Within LDA, a (11-20)-oriented surface of AsSb in R3m, no. 160 (t_film = 6.1 Å) is found to have a surface energy of 0.63 J/m².
The neutral hydrogen interstitial in hafnium selenide (HfSe2) in P-3m1, no. 164 (-1.5% biaxial (0001) strain, 27-atom supercell, Hf-rich conditions) was studied in PBE+D3(BJ), where its formation energy equals 0.97 eV.
Within PBE+D3(BJ), Mg4O8SiSn in F-43m, no. 216 is found to have a volume of 10.5 Å³ per atom.
Within GGA-PBEsol, magnesium-site cadmium in Mg4Ag3Au intermetallic in Im-3m, no. 229 (1 in every 16 substituted) is found to have a substitution energy of 0.40 eV.